DFT results

free-standing (010) slab of polar orthorhombic (Pca21) HfO₂ with 6 cation layers, polar axis along c, 2 HCl adsorbed on each surface per 26 Å² cell
functional: PBEsol on r²SCAN+rVV10 geometries
remark: not checked against measurements
E_surf (mean of both faces, relative to the crystal and free HCl at 0 K): -0.27 J/m^2
total energy referenced to the bulk monoclinic (P21/c) crystal and isolated HCl molecules at T = 0 K: -12.8 meV per cation
E(parent bulk) − E(monoclinic P21/c bulk): 60.0 meV per cation
energy of adsorption on the initially bare film, per HCl (negative when energetically favoured): -1.792 eV

a free-standing (011) film of 8 cation layers cut from monoclinic (P21/c) ZrO2, at +3% biaxial strain, bare
functional: HSE06 on r²SCAN+rVV10 geometries
remark: not checked against measurements
E_surf (mean of both faces, relative to the equally strained crystal): 1.35 J/m^2
total energy minus that of the strain-free bulk P21/c structure: 477.0 meV per cation
relative energy of the identically strained bulk counterpart (unstrained monoclinic P21/c bulk taken as zero): 53.0 meV per cation
size of the vacuum-level shift from one face to the other: 0.00 eV

free-standing Hf₀.₅Zr₀.₅O₂ slab (parent phase: monoclinic P21/c, orientation: (1̄11), cation layers: 5), Hf planes alternating with Zr planes, H₂O coverage: 3 per 44 Å² cell on each face
functional: r²SCAN+rVV10
remark: this method missed its lab check
E_surf (mean of both faces, relative to the crystal and free H2O at 0 K): -0.07 J/m^2
energy of adsorption on the initially bare film, per H₂O (negative when energetically favoured): -1.373 eV